DFT results

Calculations on the (11-20) surface of CuPt-ordered Ga2AsSb [R3m] (6.2 Å film) with PET-MAD-S 1.6 (machine-learned potential) yield a surface formation energy of 0.6 J m-2.
With PBE+rVV10L, we obtain for the (111) face of alpha-Fe (t_film = 7.2 Å) (remark: doubtful: it includes the strain energy of another functional's geometry) a surface formation energy of 3.1 J m-2. In the lab, Fe (Im-3m) shows a mean surface energy of 2 J/m² (rounded value).
With r2SCAN meta-GGA, we obtain for Si substituting for As (next to 3 Al and 1 Ga) in Ga2AlAs2Sb [P3m1] (1 in 8) a unit-cell parameter a of 4.100 Å, a cell parameter along the c axis of 10.17 Å, a mean distance between the dopant and its 4 nearest neighbours of 2.415 Å and a relative change in volume per atom of -0.337 %.
With AM05, we obtain for neutral Fe_Ta in lead iron tantalum oxide Pb2FeTaO6 [Fm-3m] (simulation box of 40 atoms) (remark: not the ground state; doubtful: the moment doesn't fit the electron count, so bands are partly filled on this k-mesh) a total spin moment m_s of the cell of 22.33 μB and a largest local spin magnetic moment μ_spin of 3.984 μB.
With GGA-PBE, we obtain for ordered Ga0.5Al0.5Sb [P3m1] (remark: doubtful: the gap is so narrow that the bands may be crossed or inverted) a computed band gap of 0.1 eV.
With GGA-PBEsol, we obtain for the (110) face of Nb2VCN2 [I4/mmm] (t_film = 6.5 Å) a DOS near E_F (about ±0.2 eV) of 0.674 states/eV per atom.
With GGA-PBE, we obtain for neutral v_Ti in WTiCAl [R3m] (simulation box of 28 atoms) an average outward breathing displacement of the defect's nearest neighbours of -0.004 Å and a maximum host-atom displacement of 0.098 Å.
Calculations on WSSe [Imm2] with PBE+D3(BJ) (remark: doubtful) yield an electron effective mass of 0.47 mₑ.
Calculations on Ta2VC3 [I4/mmm] with PET-OMat-S (machine-learned potential) yield a G_H of 186.3 GPa, a Young's modulus (Voigt–Reuss–Hill average) of 464.1 GPa, a C11 of 563.5 GPa, a C12 of 223.3 GPa, a C13 of 152.1 GPa and a C33 of 555.1 GPa.
Calculations on a neutral Mo vacancy (site 1 of 3) in Mo2SeTe3 [P-6m2] (36-atom cell, from the pure elements) with PET-OMat-S (machine-learned potential) (remark: doubtful: it includes the strain energy of another functional's geometry) yield a defect formation enthalpy ΔH_f of 2.8 eV.
With r2SCAN+rVV10, we obtain for GaAl3B2As4P2 [Cm] an electron effective mass of 0.29 mₑ.
With PET-OMat-S (machine-learned potential), we obtain for the (110) surface of OsRuB4 [Pmm2] (4.9 Å film) a surface formation energy of 1.9 J m-2.
Calculations on S_Cl in Cs2AgSbCl6 [I4/mmm] (site fraction 1/18) with PET-OMat-S+D3(BJ) (machine-learned potential) yield a substitution energy E_sub of 2.0 eV.
Calculations on the (010) face of nickel antimonide NiSb2 [Pnnm] (t_film = 9.4 Å) with MACE-MPA-0 (machine-learned potential) yield a surface formation energy of 0.6 J m-2.
Calculations on AlB5N6 [P-62m] with rVV10 yield a bulk modulus of 124 GPa.
With PBEsol+D3, we obtain for a sheet of MgSn3O4 [Amm2] (1 layer) a cleavage energy of 0.6 J m-2.